Calculated properties

According to hybrid DFT (HSE06), an Ir-on-Rh substitution (next to 12 Rh) in cubic TaRh7 (No. 225) (1 in 28) has a density of states within about 0.4 eV of the Fermi level of 0.711 states/eV per atom.
At the HLE17 level, a Sn-on-In substitution in L21 HfAu2In (1 in 8) shows a density of states within about 0.4 eV of the Fermi level of 0.397 states/eV per atom.
According to hybrid DFT (HSE06), tetragonal La2ZnN2 (No. 139) has a density of states within about 0.4 eV of the Fermi level of 0.254 states/eV per atom.
According to DFT (LDA), monoclinic Fe2Ru3Co4Ni (No. 6) has a density of states within about 0.4 eV of the Fermi level of 1.404 states/eV per atom, a spin polarisation near the Fermi level of -4.07 % and a largest spin moment on one atom of 2.228 μB.